Simulation summary

crystal  space group  system  method  remark  result
TiPtS2Se2  Pm  -  r2SCAN+D3(BJ)  -  formation energy per atom -0.91 eV per atom
InGe  Pm-3m  -  DFT (PBE)  -  atomic volume 23.4 A^3/atom
Bi2Sb2SeS3Te2  -  sheet  revPBE  doubtful  E<sub>vac</sub> − E<sub>CBM</sub> 4.67 eV
WC-type molybdenum phosphide  -  -  r2SCAN meta-GGA  -  density of states N(E) averaged over approximately E<sub>F</sub> ± 0.2 eV 0.373 states/eV per atom; mean magnitude of the group velocity on the Fermi surface 6.403 10⁵ m/s
GeSi<sub>2</sub>O<sub>6</sub>  C222  under 2 GPa pressure  r2SCAN meta-GGA  -  computed minimum vertical band gap 5.333 eV
Pb3SnTi2O9  P4mm  -  r2SCAN meta-GGA  -  computed energy band gap 1.64 eV
BaSn<sub>2</sub>P<sub>2</sub>  I4/mmm  -  PW91  -  computed energy band gap 0.00 eV
InGaSSe  P-6m2  -1% uniaxial strain along [1-100]  HSE06@PBE  -  computed minimum vertical band gap 1.382 eV